Crystal  Space group  Case  Method  Remark  Diffusion activation energy at constant vacancy concentration [eV]
Ru2Al3  I4/mmm  Bi migration by the vacancy mechanism, on Al's site, paired with a vacancy of Al  r²SCAN  this method missed its lab check; an upper bound  1.06